CdSbSe2I in C2/m, monoclinic by B3PW91 -> calculated band gap 2.1 eV
AsTe in Fm-3m, cubic, uniaxial strain ∥ [001]: +1%, transverse dimensions constant by PBEsol+SOC -> calculated band gap 0.0 eV
C16H28CuN2O2 in C2/c, monoclinic, (100) plane strained biaxially by -2.25% by r²SCAN+D4 -> calculated band gap 1.2 eV
Cu2VTe3Se in Cm, monoclinic by r²SCAN+D3(BJ) -> calculated band gap 0.0 eV